First-principles data

GeSi2O6 (C2/c) by AMSET (on r2SCAN's bands) => electron drift mobility in the photodiode 72.0 cm² V⁻¹ s⁻¹, hole mobility in the photodiode 4.7 cm² V⁻¹ s⁻¹
Ag2BeSnTe4 (I-4), wavelength: 850, thickness: 800, diameter: 10, bias: 2.8, gap: HSE06, bands: hse06, electron mobility: 1100 by a device simulation on DFT inputs (remark: with an input set by hand) => electron drift mobility in the photodiode 1100.0 cm² V⁻¹ s⁻¹